rev-vdW-DF2 run on SiH₄* → SiH₃* + H* on Mo(110) precovered with 7.1 F/nm², slab area 1.12 × 10⁻¹⁴ cm² per cell (remark: this method missed its lab check on clean surfaces' barriers; the layer rearranges into a higher form than its reference, and a lower one may exist; the clean surface's value is doubtful) finished: change in transition-state energy from the clean surface, with both energies relative to the gas = 0.66 eV